Simulation summary

transition-state theory on rev-vdW-DF2//r2SCAN+rVV10 gives the reaction SiH3CH3(g) → SiH2CH3* + H* (dissociative adsorption) at the two atoms of one dimer (bare Si and bare Si) on clean Si0.5Ge0.5(001)-(2×1) (surface cell area 2.46 nm²) (remark: r2SCAN+rVV10 missed its lab check on barriers; one random arrangement of the alloy) a log k (base 10, s⁻¹) referenced to the adsorbed state, T = 800 °C of 10.7 and a log k (base 10, s⁻¹) referenced to the adsorbed state, T = 1000 °C of 11.0. transition-state theory on RPBE//r2SCAN+rVV10 predicts that the reaction O-H* + O-HfCl3* → (O)2HfCl2* + HCl (later ligand exchange; following O-H* + HfCl4 → O-HfCl3* + HCl; the grafted Hf is bonded to two O and one OH of the surface; one surface proton has also moved) on hydroxylated m-HfO2(001) with 7.6 bridging OH groups per nm² (surface cell area 1.06 nm²) (remark: r2SCAN+rVV10 missed its lab check on barriers; may be largely strain; the products lie above the transition state; the saddle may be that of another motion) has a common logarithm of the reaction rate constant over the barrier (s⁻¹) at T = 100 °C of 1.9, a common logarithm of the reaction rate constant over the barrier (s⁻¹) at T = 200 °C of 4.4, a common logarithm of the reaction rate constant over the barrier (s⁻¹) at T = 300 °C of 6.1 and a common logarithm of the reaction rate constant over the barrier (s⁻¹) at T = 400 °C of 7.2.